Calculated properties

We ran SOGGA on the (010) surface of NbW2 in Cmmm (13.5 Å film) and found that its work function is 4.60 eV. When monoclinic YLu7C3N in Cm, no. 8 is calculated with PET-MAD-S 1.6 (machine-learned potential), the shear modulus (Hill average) is 37.92 GPa, the Young's modulus (Hill average) is 93.82 GPa, the highest zone-centre vibration of the computed cell is 498.9 cm⁻¹, the energy of mixing from Y8C3N and Lu8C3N in the R-3m structure is -2.361 meV/atom, the Poisson's ratio (Hill average) is 0.237 and the longitudinal speed of sound in a polycrystal is 3.471 km/s. When a neutral Sn-on-Si antisite defect (Sn_Si) (site 3 of 3) in monoclinic SnGePbSi5 in Cm, no. 8 (calculated in a cell of 32 atoms) is calculated with rev-vdW-DF2, the density of states within about 0.4 eV of the Fermi level is 0.076 states/eV per atom. When a sheet of MgSn3O4 in C2/m (2 layers) is calculated with rVV10, the electron affinity is 3.05 eV. When the (110) surface plane of cubic TiV2Ru intermetallic in F-43m, no. 216 (6.4 Å slab) is calculated with HSE06 hybrid DFT (remark: doubtful: it includes the strain energy of another functional's geometry), the surface energy is 2.71 J/m². We ran WC on triclinic In2TeS5 in P1, no. 1 (remark: doubtful: it includes the strain energy of another functional's geometry) and found that its energy of formation is -0.27 eV per atom. When Si replacing Al (Si_Al) (site 2 of 2) in orthorhombic Al4TiGeO10 in Amm2, no. 38 (8.33% Si substitution) is calculated with r2SCAN+rVV10, the calculated widest gap near the Fermi level is 3.602 eV and the calculated gap between filled and empty levels is 0.105 eV. When a neutral Ba-on-Sr antisite defect (Ba_Sr) in rhombohedral BaSrPtZn intermetallic in R3m, no. 160 (calculated in a cell of 28 atoms) is calculated with r2SCAN meta-GGA, the density of states within about 0.4 eV of the Fermi level is 0.712 states/eV per atom.